Simulation summary

| formula | case | theory | result |
|---|---|---|---|
| first intermediate in the aqueous cleavage of the B-O bond of B(OH)F-OSi(OH)3 (a cluster model of borosilicate glass) by HF with H3PO4 | 3 further explicit waters, etchant at 1 mol/L, its parts already together, associative path; at this point: adduct | B3LYP-D4/C-PCM | B-O distance (bond to the leaving group) 1.423 Å |
| second transition state in the aqueous cleavage of the B-O bond of B(OH)2-OSi(OH)3 (a cluster model of borosilicate glass) by HF | 1 further explicit water, etchant at 1 mol/L, associative path; at this point: H transfer | B3LYP-D4/C-PCM | B-O distance (bond to the leaving group) 1.460 Å; magnitude of the imaginary frequency 210 cm-1 |